How well do first-principles methods describe BiI3 (P-31m)?

Lattice constant a: calculated: PBE+D3(BJ) 7.511 Å | expt.: 7.5 Å (bimolecular hexagonal cell, electron diffraction)
Lattice constant c: calculated: PBE+D3(BJ) 6.926 Å | expt.: 6.9 Å (bimolecular hexagonal cell, electron diffraction)